tetragonal La5Si3 [I4/mcm] by vdW-DF3-opt2 → lattice constant a 7.968 Å, lattice constant c 13.675 Å [observed: a = 7.953, c = 14.04 Å (Cr5B3 type)]
1T-S2Ti by r²SCAN → formation energy -1.50 eV per atom [observed: formation enthalpy = -407.1 kJ/mol (hexagonal, 298 K)]